monoclinic ordered In0.5GaAl0.5O3 [Cm, No. 8], neutral Va(O) defect (next to 1 Al and 2 Ga), 30-atom cell, μi = μi(pure element) by SevenNet-l3i5 (machine-learned potential) → E_form 5.07 eV
NbMo3Se8 [Pmm2], neutral Mo vacancy (site 3 of 3), 24-atom cell, from the pure elements by r²SCAN (remark: doubtful: it includes the strain energy of another functional's geometry) → E_form 5.46 eV
GeSi2N4 [Pm], neutral Ge vacancy (site 2 of 2), 28-atom cell, from the pure elements by PET-OMat-S (machine-learned potential) → E_form 8.75 eV
hexagonal MgS [P6_3mc, No. 186], neutral Va(S) defect (site 2 of 4), magnesium-rich, 48 atoms/cell by PBEsol → E_form 1.35 eV
rhombohedral MoIr [R-3m, No. 166], neutral H(i) defect, iridium-rich, 32 atoms/cell by PBEsol → E_form 0.24 eV
TaMoC2 [P-6m2], neutral Ta vacancy, 36-atom cell, from the pure elements by MACE-MPA-0 (machine-learned potential) → E_form 3.94 eV
tetragonal In3P2As [I-4m2, No. 119], neutral Va(In) defect (next to 4 P), 30-atom cell, μi = μi(pure element) by PBE+D3 (remark: doubtful: it includes the strain energy of another functional's geometry) → E_form 4.00 eV
rhombohedral GeSb2Te4 [R-3m, No. 166], neutral Va(Te) defect (next to 3 Ge and 3 Te), 28-atom cell, μi = μi(pure element) by PBE → E_form 0.67 eV
orthorhombic ordered Al0.5Ga0.5P0.25Sb0.75 [Amm2, No. 38], neutral Li(i) defect, 32-atom cell, μi = μi(pure element) by PET-OMat-S+D3(BJ) (machine-learned potential) → E_form -0.58 eV
orthorhombic ordered Sc0.4In0.4Al0.2N [Imm2, No. 44], neutral Va(N) defect (site 1 of 5), 30-atom cell, μi = μi(pure element) by PET-OMat-S (machine-learned potential) → E_form 1.58 eV
tetragonal Sc2PBr3 [P4/mmm, No. 123], neutral P(Br) defect (2-fold site), 24-atom cell, μi = μi(pure element) by PBE → E_form 2.90 eV
GeSi2C2Sn [Cm], neutral C vacancy (next to 3 Si and 1 Sn), 36-atom cell, from the pure elements by PET-MAD-S 1.6 (machine-learned potential) → E_form 1.76 eV
tetragonal ThZn4 [I4/mmm, No. 139], neutral Va(Zn) defect (5-fold site), biaxially strained by -1.5% in the (001) plane, supercell of 25 atoms, thorium-rich by PBEsol → E_form 1.08 eV
InGaAlN3 [P3m1], neutral Al vacancy (site 1 of 2), 36-atom cell, from the pure elements by PET-OMat-S (machine-learned potential) → E_form 8.17 eV
rhombohedral Ge5Si [R3, No. 146], neutral Va(Ge) defect (site 5 of 6), silicon-rich, 24 atoms/cell by PET-OMat-S (machine-learned potential) → E_form 2.54 eV
tetragonal ordered Li3OCl0.5Br0.5 [P4/mmm, No. 123], neutral Va(Li) defect (2-fold site), 30-atom cell, μi = μi(pure element) by AM05 → E_form 3.92 eV
rhombohedral Y2ScAlO6 [R3, No. 146], neutral Va(O) defect (next to 1 Al, 1 Sc and 2 Y), 40-atom cell, μi = μi(pure element) by r2SCAN+rVV10 → E_form 7.14 eV
MgAl2H8, neutral Al vacancy in a sheet, 44-atom cell, from the pure elements by PBE (remark: doubtful: it includes the strain energy of another functional's geometry) → E_form 6.34 eV
monoclinic La3YO6 [Cm, No. 8], neutral Va(La) defect (site 2 of 3), 30-atom cell, μi = μi(pure element) by MACE-MPA-0 (machine-learned potential) → E_form 10.88 eV
cubic Fe7Ru [Im-3m, No. 229], neutral Va(Ru) defect, ruthenium-rich, 32 atoms/cell by PBEsol → E_form 1.80 eV
hexagonal Li2Co3NbO8 [P6_3mc, No. 186], neutral Nb(Co) defect, 28-atom cell, μi = μi(pure element) by PBE (remark: doubtful) → E_form -3.66 eV
monoclinic Ta5NbN6 [Cm, No. 8], neutral Va(Ta) defect (site 4 of 4), 24-atom cell, μi = μi(pure element) by PBEsol → E_form 4.59 eV
orthorhombic TaMo3S6Se2 [Imm2, No. 44], neutral Va(Se) defect, 24-atom cell, μi = μi(pure element) by r2SCAN+rVV10+SOC (remark: doubtful: it includes the strain energy of another functional's geometry) → E_form 2.90 eV
vacancy-ordered double perovskite Rb2WCl6, neutral Rb(i) defect, 36-atom cell, μi = μi(pure element) by r²SCAN → E_form -0.01 eV
2H-SnS2 [P-3m1], neutral S interstitial, under +1% of biaxial strain in the (0001) plane, 27-atom cell, Sn-rich by PBE+D3(BJ) → E_form 2.18 eV
tetragonal ordered Hf0.5Zr0.5O2 [P-4m2, No. 115], neutral Va(Hf) defect, (001) biaxial strain ε = +2.4%, 48-atom cell, relative to the pure elements by MACE-MPA-0 (machine-learned potential) → E_form 15.42 eV
ordered In0.5Ga0.5Se0.5Te0.5, neutral Se(Te) defect in a sheet, 36-atom cell, μi = μi(pure element) by PBE → E_form -0.40 eV
rhombohedral Zr2CN [R-3m, No. 166], neutral Va(C) defect, 28-atom cell, μi = μi(pure element) by PBEsol → E_form 1.50 eV
ZrO2 [P42/nmc], neutral O vacancy, 24-atom cell, Zr-rich by LDA (remark: doubtful: it includes the strain energy of another functional's geometry) → E_form 0.79 eV
trigonal ordered MoSe1.5Te0.5 [P3m1, No. 156], neutral H(i) defect, 24-atom cell, μi = μi(pure element) by PET-OMat-S+D3(BJ) (machine-learned potential) → E_form 0.43 eV
monoclinic SnGe5Se6 [Pm, No. 6], neutral Se(i) defect, 24-atom cell, μi = μi(pure element) by LDA (remark: doubtful: it includes the strain energy of another functional's geometry) → E_form 2.13 eV
Mo3Se2S4, neutral S(Se) defect in a sheet, 36-atom cell, μi = μi(pure element) by PBE → E_form -0.30 eV